fluorite CaF2, interstitial Cr, in the lowest form on its migration path
functional: r2SCAN meta-GGA
remark: depends on the cell's size; the supercell may bias an open shell's anisotropy; not checked against measurements
elastic dipole P at charge +1, Fermi level at the valence band maximum, with P_ij = P δ_ij (positive for expansion of the host): 7.6 eV

In-Ga-Zn oxide (amorphous, 3:1:2 metal atomic ratio), In atom (bonded to 6 O; 3.89 Å from the defect) at an O vacancy holding one H (charge +1; as H on metal; the missing O was bonded to 1 In and 2 Zn; nearest metals Zn at 1.9 Å, Zn at 2.0 Å, In at 2.1 Å, In at 3.3 Å and Ga at 3.4 Å)
functional: r2SCAN meta-GGA
remark: not checked against measurements; a learned potential made the glass; without the cell's charged background, about 0.2 eV higher per unit of positive charge; with the core hole its sign may differ
initial-state In 1s core-level shift (CLS) from the mean In binding energy in the defect-free film: 0.26 eV
In 1s binding energy shift in the initial-state approximation, relative to the same atom without the defect: 0.03 eV

antipolar orthorhombic (Pbca) HfO2 with Sc on 6.25% of the cation sites and V on 6.25% of the cation sites, stress-free, one quasi-random Hf28Sc2V2O64 cell
functional: r2SCAN meta-GGA
remark: not checked against measurements
energy difference from the polar Pca2_1 phase, E − E(Pca2_1): 0.3 meV per formula unit

wurtzite Al0.67Sc0.33N with Zn on 8.33% of the cation sites and O on 8.33% of the anion sites, stress-free, one quasi-random Al28Sc16Zn4N44O4 cell, uniform polarization reversal through the layered hexagonal structure
functional: DFT (PBEsol)
remark: not checked against measurements
polarization switching barrier: 63.3 meV per formula unit
ΔE between final and initial polarization states, E_final − E_initial, with dopants kept on their original sites: 16.0 meV per formula unit

the aqueous oxidation of the Si-Si bond of SiH(OH)-Si on an edge of a ten-atom cage cut from silicon and capped with H, as on a (100) face (a cluster model of silicon) by H2O2 with HCl, 3 further explicit waters, etchant at 1 mol/L, its parts already together, multistep oxidation
functional: PBE0-D3(BJ)/SMD//B3LYP-D4
remark: this method missed its lab check; in ωB97M-V/SMD it lies below a neighboring minimum, so is no barrier from that side
G_rel of the Si–O bond-forming, H-transfer transition state TS1 (25 °C, zero at separated reactants): 50.4 kJ/mol

Sb_5/ZnO(10-10) (wurtzite, bare surface), unreacted with the surface
functional: rev-vdW-DF2
remark: the same calculation in r2SCAN+rVV10 missed its lab check; the flat form isn't level
E(heaped or upright) − E(flat-lying): -0.05 eV

MgO, Pd-on-Mg substitution, charge +2, no free-carrier scattering, 1e20 defects/cm³
functional: HSE06 (partly with r²SCAN force constants) + T-matrix and Boltzmann transport
remark: the same calculation in r2SCAN missed its lab check on dopants that give free carriers; the defect's scattering is probably a little low
k_L (T = 300 K, boundary scattering length 20 nm): 16.4 W/mK
k_L (T = 300 K, boundary scattering length 100 nm): 24.9 W/mK
k_L (T = 300 K, boundary scattering length 1000 nm): 33.0 W/mK

gas-phase oxidative addition Mo(EtCp)2 + CH4 → MoH(EtCp)2(CH3)
functional: PBE0-D3(BJ)//ωB97X-D3(BJ)
remark: the same calculation in ωB97M-V missed its lab check on activation energies
singlet TS enthalpy relative to isolated reactants (T = 298 K): 54.1 kJ/mol